Computed values

SnGeSSe (space group R3m), (11-20) surface, thickness t = 4.0 Å | r2SCAN meta-GGA | ionisation energy: 5.03 eV
Sn<sub>3</sub>S<sub>2</sub>Se<sub>4</sub> (space group Cm), ultrathin sheet, 1L | PBEsol+D3 (remark: doubtful) | ionisation energy: 5.98 eV
AuI (space group P42/ncm), sheet, 1 layer | DFT-LDA | ionisation energy: 4.97 eV
ordered In<sub>0.5</sub>Al<sub>0.5</sub>N, (010) slab, thickness ≈ 12 Å, indices referred to the ordered cell, Y substituted for the outermost In | r2SCAN meta-GGA | ionisation energy: 3.04 eV